[r2SCAN+rVV10] CsAgIn2Br8 (P-3): hole mass (in the ab plane) = 5.7 m_e, hole mass (along c) = 6.0 m_e
[DFT (r2SCAN)] ZnCo2Mo (Fm-3m): mean Bader basin volume (Mo) = 14.1 Å³, mean Bader basin volume (Co) = 12.0 Å³, mean Bader basin volume (Zn) = 11.2 Å³
[DFT (r2SCAN)] OsAcSi2 (P21/m): reflectance (450 nm) = 43 %, reflectance (550 nm) = 44 %, reflectance (633 nm) = 45 %, reflectance (650 nm) = 45 %
[DFT (r2SCAN)] Os7U4Ge6 (Im-3m): nearest neighbours (Os–Ge) = 2.59 Å, nearest neighbours (U–Os) = 2.95 Å
[DFT (r2SCAN)] BaZn(SeO3)2 (P21/c): electrons per atom (filled shells, Ba 5p) = 5.9, band centre from the valence band top (filled shells, Ba 5p) = -10.40 eV, electrons per atom (filled shells, Zn 3d) = 9.9, band centre from the valence band top (filled shells, Zn 3d) = -4.34 eV, electrons per atom (filled shells, Se 4p) = 2.1, band centre from the valence band top (filled shells, Se 4p) = -4.62 eV
[r2SCAN+rVV10] PbS2 (lead(IV) sulfide) (Pnnm): electrons per atom (filled shells, Pb 6s) = 1.9, band centre from the valence band top (filled shells, Pb 6s) = -7.83 eV, electrons per atom (filled shells, Pb 6p) = 1.5, electrons per atom (filled shells, S 3p) = 4.4, band centre from the valence band top (filled shells, S 3p) = -3.83 eV
[DFT (r2SCAN)] FeMoVNb (F-43m): electrons per atom (filled shells, Nb 4d) = 4.3, band centre from the Fermi level (filled shells, Nb 4d) = -2.55 eV, electrons per atom (filled shells, V 3d) = 3.8, band centre from the Fermi level (filled shells, V 3d) = -1.95 eV, electrons per atom (filled shells, Mo 4d) = 5.5, band centre from the Fermi level (filled shells, Mo 4d) = -2.34 eV
[r2SCAN + spin-orbit coupling] PtCo4Ti (F-43m): spin magnetisation = 1.02 T
[DFT (r2SCAN)] In4Ti2Sc (I4/mmm): quadrupole coupling size (Ti) = 14.9 MHz, highest NQR line (Ti) = 3.19 MHz, field gradient Vzz (In) = -12.7 ×10²¹ V/m², field gradient's asymmetry (In) = 0.02, quadrupole coupling size (In) = 236 MHz, highest NQR line (In) = 39.4 MHz
[DFT (r2SCAN)] OsErB4 (Pbam): interband ε2 (0.5 eV) = 34, interband ε2 (0.75 eV) = 23, interband ε2 (1 eV) = 18, interband ε2 (1.25 eV) = 17, interband ε2 (1.5 eV) = 14, interband ε2 (2 eV) = 11
[r2SCAN shifted to the HSE06 gap] ZnLiCsS2 (I-4m2): refractive index at long wavelengths = 2.07, electronic permittivity = 4.29, refractive index at 589 nm = 2.14, birefringence at long wavelengths = 0.050, birefringence at 589 nm = 0.060, Abbe number = 20
[DFT (r2SCAN)] InHgCsF6 (Imma): field gradient Vzz (Cs) = -2.33 ×10²¹ V/m², field gradient's asymmetry (Cs) = 0.91, quadrupole coupling size (Cs) = 0.193 MHz, highest NQR line (Cs) = 0.038 MHz, field gradient Vzz (In) = 7.00 ×10²¹ V/m², field gradient's asymmetry (In) = 0.06
[DFT (r2SCAN)] La2In3Ge2 (C2/m): nearest neighbours (Ge–Ge) = 2.48 Å, nearest neighbours (In–Ge) = 2.93 Å, nearest neighbours (La–Ge) = 3.15 Å
[DFT (r2SCAN)] ZnRh2Ti3 (P4/mmm) (remark: elastically unstable): elastic constant (C11) = 174 GPa, elastic constant (C12) = 192 GPa, elastic constant (C13) = 152 GPa, elastic constant (C33) = 198 GPa, elastic constant (C44) = 64.3 GPa, elastic constant (C66) = 72.2 GPa
[DFT (r2SCAN)] AgIr2Y2 (Immm): volume = 21 Å³/atom
[DFT (r2SCAN)] Sn4Zr2HfSb2 (C2): formation energy = -0.4 eV/atom